Calculated properties

crystal  symmetry  method  remark  magnetic moment [μB/atom]
KCu<sub>2</sub>O<sub>2</sub>  I4<sub>1</sub>/amd, #141  r²SCAN  -  0.2
Sm<sub>4</sub>RhSn<sub>4</sub>  C2/m, #12  r²SCAN  4f moments left out  0.0
Li<sub>13</sub>W<sub>15</sub>N<sub>28</sub>  R-3, #148  r²SCAN  the magnetic order is undecided  0.0
CaGa2Se2S2  Cccm  r²SCANh  -  0.0
Li<sub>7</sub>Ti<sub>16</sub>N<sub>24</sub>  Pmmm, #47  r²SCAN  -  0.0
fcc Au  -  r²SCAN  -  0.0
SrSO4  I41/a  HSE  -  0.0
MnAl<sub>7</sub>Nb<sub>8</sub>O<sub>31</sub>F  Pm, #6  r²SCAN  the magnetic order is undecided  0.1
Er2NiRhSb2  P-4m2  r²SCAN+rVV10  4f moments left out  0.0
LaGaN  Cmcm, #63  r²SCAN+rVV10  -  0.0
ZrTa<sub>5</sub>C<sub>6</sub>  C2/m, #12  r²SCAN  -  0.0
β-HgS  F-43m  r²SCAN  -  0.0
Sc2Co3Ga  P63/mmc  GGA-PBEsol  -  0.0
Y<sub>17</sub>MnGa<sub>5</sub>HfO<sub>36</sub>  Cm, #8  r²SCAN  the magnetic order is undecided  0.1
Ti<sub>9</sub>Nb<sub>9</sub>Zn<sub>17</sub>Ga<sub>37</sub>  Immm, #71  r²SCAN  -  0.0
Ta<sub>2</sub>C<sub>3</sub>  R-3m, #166  r²SCAN  -  0.0